First-principles data

With DFT (r2SCAN), we obtain for the orthorhombic In2 O5 V1(001) surface [Cmcm, orthorhombic] (thickness t = 15.4 Å) a magnetization M of 0.12 μ_B/atom.
Calculations on the cubic H6 Pt1 Rb2(110) surface [Fm-3m, cubic] (thickness t = 6.0 Å) with DFT (PBEsol) yield an EA of 1.23 eV.
With DFT (r2SCAN), we obtain for the (001) surface of MgZrN2 [Pnma] (11.1 Å film) a VBM depth below vacuum of 3.72 eV.
Calculations on orthorhombic Ba1 In1 [Cmcm, orthorhombic] with DFT (r2SCAN) yield a heat of formation of -0.58 eV/atom.
Calculations on a neutral As vacancy (site 2 of 3) in La2MnPt3As4 [P-4m2] (30-atom cell) with PBEsol+DMFT (remark: not the ground state) yield a largest paramagnetic-state d-shell local moment at long times of 3.464 μ_B and a maximum instantaneous local moment of a d shell of 3.617 μ_B.
With DFT (PBEsol), we obtain for Sn at the In position in Ni3Sn-type Ti3In (1/6 substitution) a substitutional energy of -0.79 eV.
With WC, we obtain for the rhombohedral La1 Mg8 Sb6(10-11) surface [R-3, rhombohedral] (thickness t = 13.3 Å) a calculated bandgap energy of 0.00 eV.
Calculations on the (001) surface of Sr8MgIn2 [Immm] (16.1 Å film) with optB88-vdW (remark: doubtful: it includes the strain energy of another functional's geometry) yield a specific surface energy of 0.53 J m-2.
With SevenNet-l3i5 (machine-learned potential), we obtain for Ti at the Nb position (site 3 of 3) in monoclinic Mo6 Nb5 Ta1 [C2/m, monoclinic] (1/10 substitution) a substitutional energy of -0.29 eV.
Calculations on orthorhombic As2 Ba2 Mg1 [Cmc21, orthorhombic] with DFT (r2SCAN) yield a heat of formation of -1.27 eV/atom.
With DFT (r2SCAN), we obtain for neutral antisite Ti on the Ta sublattice in hexagonal Ge3 Ta3 Ti2 [P63/mcm, hexagonal] (periodic cell with 32 atoms) (remark: doubtful: the cells may differ in a second way, such as a distortion that only some of them made, so their differences needn't come from the stated change) a near-Fermi-level density of states (DOS, window half-width ≈ 0.4 eV) of 0.630 states/eV per atom.
Calculations on neutral antisite Sb on the As sublattice (site 3 of 3) in monoclinic As3 Ga2 In4 Sb3 [Pm, monoclinic] (periodic cell with 24 atoms) with DFT (LDA) yield a near-Fermi-level density of states (DOS, window half-width ≈ 0.4 eV) of 0.079 states/eV per atom.